Computed values

Task: estimate the LAK + Boltzmann transport result for tungsten (100) surface (bcc) with one chemisorbed or physisorbed silicon atom per cell (161 Å² surface cell) (remark: the same calculation in r2SCAN missed its lab check; the bare face reconstructs in this cell).
Answer: complement of the specularity parameter, 1 - p (0 for specular scattering) 0.612, Δρ·d per surface, thick-film limit 14.04 μΩ cm nm, cross section for diffuse scattering per defect 40.4 Å² and rise in ρd above the clean-surface value, normalised to one defect per nm² 9.25 μΩ cm nm

Q: What does harmonic transition-state theory on optB88-vdW//rev-vdW-DF2 give for Cl transfer from TiCpCl3* to Al(CH3)2* giving TiCpCl2* and Al(CH3)2Cl* on Al-terminated γ-TiAl(110) (remark: the same calculation in rev-vdW-DF2 missed its lab check on barriers; only an estimate, as no saddle converged)?
A: The log10 k_fwd (s⁻¹ per site, unit coverages) at 200 °C is 10.9, the log10 k_fwd (s⁻¹ per site, unit coverages) at 300 °C is 10.9, the log10 k_fwd (s⁻¹ per site, unit coverages) at 400 °C is 10.9 and the log10 of the site-normalized backward rate constant in s⁻¹ at unit coverages, 300 °C is 3.3.

Task: estimate the PBE0-D3(BJ)//ωB97X-D3(BJ) result for the process SnH2F(g) + e⁻ → SnHF(g) + H⁺(g) + 2e⁻ (remark: not checked against measurements).
Answer: 0 K thermochemical limit for the reaction 15.17 eV

Q: What does HSE06 on r²SCAN geometries give for an In atom (bonded to 5 O at 2.05 to 2.20 Å) in low-density non-crystalline InGaZnO4 (mass density 5.24 g/cm³) (defect-free, quenched sample 4) (remark: such values missed their lab check, which had only other elements; a learned potential made the glass)?
A: The indium-115 quadrupolar coupling C_Q is -163 MHz.

Q: What does HSE06 give for Ba on Si's site in 3C-SiC (space group F-43m)?
A: The highest stable defect charge state is 2 e and the minimum stable charge q_min is -1 e.

Task: estimate the PBEsol on HSE06 geometries result for the model's 4 Si atoms bonded to two O, one Ge and one Si in the Si0.5Ge0.5 in a stack of HfO2/SiO2 on Si0.5Ge0.5(001) strained to Si (remark: atoms' shifts narrowly missed their lab check; one small model of the interface; the alloy is an ordered stand-in; the frozen core made Si's shifts 12% too large in test molecules).
Answer: mean initial-state ΔBE(Si 2p) relative to the Si0.5Ge0.5 interior average 0.83 eV, lowest initial-state Si 2p BE shift with respect to the average line position in the Si0.5Ge0.5 interior 0.63 eV and maximum initial-state Si 2p binding energy shift relative to the average line inside the Si0.5Ge0.5 1.13 eV

Task: estimate the PW6B95-D3(BJ)//ωB97X-D3(BJ) result for the gas-phase protolysis SiCl4 + HI → SiCl3I + HCl.
Answer: ΔrH(298 K) 17.9 kJ/mol

Task: estimate the r²SCAN+rVV10 on rescaled rev-vdW-DF2 geometries result for substitutional B at a top-layer Sc site of the Sc-terminated ScSi(010) surface (axes c < a < b, B relaxes off the site) (remark: the same calculation in rev-vdW-DF2 missed its lab check on pure metals).
Answer: ΔE for host + BH3(g) → host with B in place of one Sc + 3/2 H2(g) + Sc(s) 2.59 eV

Q: What does PBE0-D3(BJ) give for gaseous HfBr(OMe)3?
A: The dipole moment of the molecule, μ is 3.70 D, the E(HOMO) is -7.79 eV, the computed ε_LUMO − ε_HOMO is 7.35 eV, the E_ZPVE is 328.6 kJ/mol, the S°(298 K) is 506 J/(mol K) and the calculated harmonic wavenumber of the strongest IR absorption band is 1223 cm⁻¹.

Task: estimate the r2SCAN result for ordered B-for-Al substitution (1 per 6 Al sites) in AlN (space group P6_3mc, #186) (wurtzite structure, neutral Al5BN6 cell of symmetry P31m, in shear on (10-10) along [-12-10], other stresses relaxed).
Answer: strain normal to the shear plane at 19.2% shear strain 2.7 % and strain normal to the shear plane at 20.1% shear strain 2.9 %

Task: estimate the r²SCAN + spin-orbit coupling result for NbNiP (space group Pnma) (r2SCAN structure, axes b < a < c).
Answer: average Fermi velocity 3.99 ×10⁵ m/s

Q: What does ωB97M-V//ωB97X-D3(BJ) give for gaseous Sn(allyl)Cl2 (name: (allyl)dichlorotin) (remark: not checked against measurements)?
A: The EA (adiabatic) is 3.23 eV.

Task: estimate the LDA result for lutetium-doped wurtzite AlN (33.3% of cation sites) (stress-free, one quasi-random Al32Lu16N48 cell) (remark: not checked against measurements).
Answer: lattice parameter a 3.290 angstrom and c lattice parameter 5.053 angstrom

Q: What does r²SCAN+rVV10 give for t-Hf0.5Zr0.5O2:La (P42/nmc) with 12.5% La on the cation sublattice and 3.12% charge-compensating V_O on the O sublattice (clamped to the polar phase's (001) plane at 0% biaxial strain, in its own lowest orientation, one quasi-random Hf14Zr14La4O62 cell) (remark: this method missed its lab check; the tetragonal cell is distorted, and is tetragonal only on average)?
A: The orientationally averaged static dielectric constant, clamped cell is 29.3, the clamped static out-of-plane κ for a fourfold axis lying in the film plane is 30.1, the smallest eigenvalue of the static εr tensor at zero strain change is 27.1, the second-largest principal static permittivity at constant strain is 30.2 and the largest principal static relative permittivity ε^S is 30.6.

Q: What does ωB97M-V/SMD//B3LYP-D4 with 12 explicit outer waters give for the aqueous [Ru(NO2)(H2O)5]²⁺ ion (octahedral, doublet, ligand bound by 1 N; ligand, in any protonation state: nitrite)?
A: The net intrinsic atomic orbital charge of the outer-sphere water molecules is 0.76 e.

Task: estimate the r²SCAN+rVV10 result for the reaction Ru(tmm)(CO)3 → Ru(tmm)(CO)2* + CO (Ru(tmm)(CO)3 = tricarbonyl(trimethylenemethane)ruthenium) at a full inhibitor layer of butanethiol (bound by BuSH + OH* → C4H9S* + H2O; 3.0 per nm²) on hydroxylated (-111) surface of monoclinic ZrO2, with 4.5 bridging OH groups per nm² (1.33 nm² cell) (remark: not checked against measurements; a spectator ligand has slipped on or left its metal; the separated products may be too high).
Answer: reaction energy between isolated reactants and isolated products 1.39 eV

Q: What does RPBE give for SiO2 (space group P3121) (α-quartz structure, in hydrostatic tension) (remark: past the peak, where the crystal may have given way)?
A: The σ_hyd (tensile, mean linear strain 15.5%) is 25.3 GPa.

Q: What does RPBE//rev-vdW-DF2 give for atomic Cl adsorbed on Ru(0001) precovered with 7.9 Cl per nm² (1.02 nm² cell) (remark: the same calculation in rev-vdW-DF2 missed its lab check on clean surfaces)?
A: The E_ads (negative if bound) is -1.87 eV and the adsorption energy penalty vs. the clean surface (positive = weaker binding) is 1.52 eV.

Task: estimate the harmonic transition-state theory on r²SCAN+rVV10//rev-vdW-DF2 result for Al(CH3)F2* dissociation to Al(CH3)F* + F* at the (111) surface of molybdenum (remark: the same calculation in rev-vdW-DF2 missed its lab check on barriers).
Answer: log10 kf(200 °C) in s⁻¹ 3.0, log10 kf(300 °C) in s⁻¹ 4.8, log10 kf(400 °C) in s⁻¹ 6.0, log10 of the site-normalized backward rate constant in s⁻¹ at unit coverages, 300 °C 10.3 and log10 γ at 300 °C, γ = reaction probability per gas-surface collision 0.0

Q: What does RPA@PBEsol//r²SCAN+rVV10 give for TiCl4 on fluorinated bixbyite In2O3(111) (3.4 bridging F/nm²) (coverage 0.56 per nm², intact) (remark: not checked against measurements; a bond of the surface opens)?
A: The adsorption energy E_ads (negative = exothermic) is -1.86 eV.

Q: What does r²SCAN+rVV10 give for a freestanding (110)-oriented tetragonal Hf0.5Zr0.5O2 (P42/nmc) thin film with a thickness of 6 cation layers (indexed on a 3.6 × 3.6 × 5.2 Å cell, Hf and Zr in alternate planes, with 2 × (O replaced by 2 F) on each face per 26 Å² cell) (remark: not checked against measurements; it may have no barrier to the lower form; only metastable)?
A: The separation of cation layers 1 and 2 (layer 1 outermost, mean of the two faces) is 2.671 angstrom, the separation of cation layers 2 and 3 (layer 1 outermost, mean of the two faces) is 2.488 angstrom and the separation of cation layers 3 and 4 (layer 1 outermost, mean of the two faces) is 2.540 angstrom.

Task: estimate the transition-state theory on rev-vdW-DF2//r²SCAN+rVV10 result for the reaction MoOCl4 → MoOCl3* + Cl* on amorphous WO3 slab with a surface OH density of 4.1 per nm², modeling the native oxide on tungsten (1.46 nm² cell, gas at 10 Pa) (remark: this method missed its lab check on sticking probabilities; one patch of a glass that a learned potential made; the product can fall back, so it assumes a further step that takes 1 s; with estimated vibrations).
Answer: log10 of the net rate per site in s⁻¹ at 150 °C, for this reaction in the absence of competing ones -3.3, log10 of the net rate per site in s⁻¹ at 250 °C, for this reaction in the absence of competing ones -5.4, log10 of the net rate per site in s⁻¹ at 350 °C, for this reaction in the absence of competing ones -6.8 and log10 of the net rate per site in s⁻¹ at 450 °C, for this reaction in the absence of competing ones -7.8

Q: What does HSE06-D3(BJ)//r²SCAN+rVV10 give for the reaction O-H* + (O)2AlEt* → (O)3Al* + C2H6 (later ligand exchange; following O-H* + AlEt3 → O-AlEt2* + C2H6 and then O-H* + O-AlEt2* → (O)2AlEt* + C2H6; the grafted Al is bonded to one Al, two O and one OH of the surface) on hydroxylated (0001) surface of α-Al2O3 with a bridging OH density of 15.3 nm⁻² (1.37 nm² cell) (remark: not checked against measurements)?
A: The overall reaction energy, products separated is 1.82 eV and the energy change of reaction to the separated products at the most favorable site identified is 1.37 eV.

Task: estimate the ωB97M-V//ωB97X-D3(BJ) result for dissociative electron ionisation of an isolated RuH(CO) molecule into RuH⁺, neutral CO and 2 outgoing electrons (remark: not checked against measurements; a ground state's spin is unsure).
Answer: 0 K thermochemical limit for the reaction 10.19 eV

Task: estimate the LDA result for PbHfO3 (perovskite) (stress-free, space group R3c, pseudocubic axes a ≤ b ≤ c, single domain at 0 K and fixed strain) (remark: not checked against measurements; the cell is polar, so this may be a frozen ferroelectric's response).
Answer: large-signal permittivity along c over ±1 MV/cm 73.3, electric polarisation induced by a 1 MV/cm field in the less polarisable sense of the c axis 5.38 μC/cm2, capacitive energy density on charging to 1 MV/cm along +c or −c, whichever is dielectrically stiffer 2.61 J/cm³, polarization change ΔP from 0 to 1 MV/cm along the softer of the ±c directions 7.43 μC/cm2 and dielectric energy storage density at 1 MV/cm along the more polarizable of the +c and −c directions 3.98 J/cm³

Q: What does PBEsol give for the band of the O-H stretch of hydrogen-bonded OH bonded to two Hf (one mode per cell) at the reacting site before the step O-H* + O-HfCl3* → (O)2HfCl2* + HCl (earlier: HfCl4 binds at O-H and loses Cl as HCl) on hydroxylated m-HfO2(-111) with 2.3 terminal and 2.3 bridging OH groups per nm² (1.3 nm² cell) (remark: such values missed their lab check in r2SCAN+rVV10)?
A: The ν̃_harm is 2561 cm⁻¹.

Q: What does LDA give for wurtzite-structure AlN with an overall cation-site B fraction of 25% and the dopants filling adjacent cation layers along c in turn (stress-free, Al36B12N48 cell, uniform polarization reversal through the layered hexagonal structure)?
A: The half of the polarisation reversal 2P_s along the c-axis is 149.5 μC/cm2.

Task: estimate the rev-vdW-DF2 result for CH3CH2CH2 on Si-terminated CoSi2(111) (remark: this method missed its lab check).
Answer: ΔE_form (ref. CH4(g) and H2(g)) 1.31 eV

Q: What does optB88-vdW//rev-vdW-DF2 give for BN(C(CH3)(NCH(CH3)2))(CH(CH3)2) adsorbed on Cu(111) (remark: the same calculation in rev-vdW-DF2 missed its lab check)?
A: The formation energy relative to BH3(g), NH3(g), CH4(g) and H2(g) is 4.75 eV.

Q: What does RPBE//rev-vdW-DF2 give for CH3CNCH3 adsorbed on Al-terminated θ-CuAl2(001) (remark: the same calculation in rev-vdW-DF2 missed its lab check)?
A: The formation energy taking CH4(g), NH3(g) and H2(g) as reference states is 3.38 eV.

Q: What does r2SCAN give for the non-symmetric 38° GB on (-1 0 -2)_1/(-3 0 -1)_2 in TiSi2 (Strukturbericht C54) (with a the shortest axis and c the longest)?
A: The Vxs/A is 0.05 angstrom, the nearest-neighbour Si–Si spacing (minimum) is 2.33 angstrom, the shortest Si-Ti contact is 2.40 angstrom and the nearest-neighbour Ti–Ti spacing (minimum) is 2.72 angstrom.

Task: estimate the PBEsol + defect scattering theory result for a Ni-for-Al substitution (Ni_Al) in cubic AlRh (space group Pm-3m, #221) (remark: not checked against measurements; may not be converged with the cell's size; it's magnetic in only some functionals).
Answer: Δρ0/c in the dilute limit 11.6 μΩ cm per at.%